DFT results

PtCrTiO6 in P42nm was studied in r²SCAN, where its calculated energy gap including spin-orbit interaction equals 0.00 eV. K₃IF₈ in I4/mmm, No. 139 was studied in HSE06, where its calculated lowest direct bandgap equals 5.62 eV, its calculated energy gap including spin-orbit interaction equals 4.92 eV and its calculated lowest direct bandgap including spin-orbit interaction equals 5.07 eV. Within HSE06, LaIn2AlSe6 in C2/c is found to have a calculated bandgap energy of 2.16 eV. Within r²SCAN, Hf₂N₂Se in P-3m1, No. 164 is found to have a pressure derivative of the band gap of -0.9 meV/GPa, a calculated V(dE_g/dV) of 0.14 eV, a calculated dE_g^dir/d ln V of -1.10 eV and an inverse volume compressibility of 167 GPa. Ag₆Ga₅ in C2/m, No. 12 was studied in r²SCAN, where its interband contribution to ε_2 at 0.5 eV equals 134, its interband contribution to ε_2 at 0.75 eV equals 94, its interband contribution to ε_2 at 1 eV equals 70, its interband contribution to ε_2 at 1.25 eV equals 46, its interband contribution to ε_2 at 1.5 eV equals 30 and its interband contribution to ε_2 at 2 eV equals 18. Within r2SCAN + SOC, LiInSnCl₆ in P-31c, No. 163 is found to have a r2SCAN+SOC band gap of 2.69 eV. Within r²SCAN, Sr₂LaRuO₆ in C2/m, No. 12 is found to have an effective mass of electrons of 1.10 m_0. V₄MnFe in C2/m, No. 12 was studied in r²SCAN, where its free-carrier plasma frequency equals 4.05 eV, its √⟨v_F²⟩ equals 3.74 ×10⁵ m/s, its ρλ equals 11.8 ×10⁻¹⁶ Ω m², its lowest free-carrier plasma energy equals 3.03 eV, its largest intraband plasma frequency equals 4.50 eV and its product of bulk resistivity and mean free path (ρ_0λ) along the optimal axis equals 9.49 ×10⁻¹⁶ Ω m².